C (Fd-3m), interstitial Au | r2SCAN (remark: the guest may have taken a host atom's site; this charge state isn't settled) | distance from the Au atom to its nearest neighbour, C (charge +1) 1.90 Å | distance from the Au atom to its nearest neighbour, C (charge -1) 1.86 Å
4H-SiC, Si-site Au, site 2b, first coordination shell 4 × C, average site–C distance 1.89 Å | DD-RSH-CAM | distance from the Au atom to its nearest neighbour, C (charge -1) 2.13 Å | displacement of the Au atom from the lattice site (charge -1) 0.06 Å | distance from the Au atom to its nearest neighbour, C (charge -2) 2.14 Å | displacement of the Au atom from the lattice site (charge -2) 0.02 Å | distance from the Au atom to its nearest neighbour, C (charge -3) 2.16 Å | displacement of the Au atom from the lattice site (charge -3) 0.02 Å